Calculated properties

At the r2SCAN ΔSCF level, the metal atom (of those within 4 Å) whose 1s level changes most at an O vacancy (charge +2) in amorphous In-Ga mixed oxide with a molar In-to-Ga ratio of 1:5 (remark: not checked against measurements; a learned potential made the glass; without the cell's charged background, about 0.2 eV higher per unit of positive charge; some sites include a lasting rearrangement of the glass) shows a mean Ga 2p core-level binding-energy shift over 32 Ga sites (relative to the Ga mean in the defect-free film) of 0.40 eV, a lower end of the range of Ga 2p binding-energy shifts ΔE_b at 32 Ga sites (zero at the Ga mean of the film without defects) of -0.78 eV, a ΔBE(Ga 2p) relative to the Ga mean in the defect-free film (max of 32 Ga sites) of 1.09 eV, a Ga 2p BE shift vs. the defect-free film's Ga mean (average of the 28 sites with 4 O as bonded neighbors) of 0.48 eV and a Ga 2p BE shift vs. the defect-free film's Ga mean (average of the 4 sites with 5 O as bonded neighbors) of -0.11 eV.
According to DD-PBE0 on HSE06 geometries, Zn on Sn's site in rutile SnO2 (space group P42/mnm) (charge 0, spin 1, about C2v symmetry, nucleus: Sn with 6 O at 2.03 to 2.08 Å, 3.59 Å from the atom with the most spin, mean of 4 alike) (remark: a lower, rearranged state exists) has a site spin magnetisation (Voronoi-cell integration) of -0.001 electrons.
According to G0W0@ωB97X-D3(BJ)//ωB97X-D3(BJ), gaseous PhNO2 (name: nitrobenzene) (remark: not checked against measurements) has an IE of occupied level 15, numbered from the top with degenerate levels merged of 20.6 eV, an IE of occupied level 16, numbered from the top with degenerate levels merged of 22.5 eV, an IE of occupied level 17, numbered from the top with degenerate levels merged of 24.5 eV, an IE of occupied level 18, numbered from the top with degenerate levels merged of 25.3 eV, an IE of occupied level 19, numbered from the top with degenerate levels merged of 27.6 eV and an IE of occupied level 20, numbered from the top with degenerate levels merged of 32.1 eV.
At the HSE level, an O vacancy in the near-interface region of crystalline monoclinic ZrO2(001) on amorphous SiO2 (interface 2, depth 0.6 Å into a-SiO2, CN(Si) = 1, CN(Zr) = 1) (remark: one site in one model; a metastable level; not converged with the cell's size; this method missed its lab check; includes rebonding) shows a vertical level above the valence band of monoclinic ZrO2, charge +1 to +2 of 0.63 eV, an ionic relaxation energy in charge state +2 after a vertical transition from charge state +1 of 3.58 eV and a configuration-coordinate difference ΔQ between the +2 and +1 charge states of 12.0 amu^½ Å.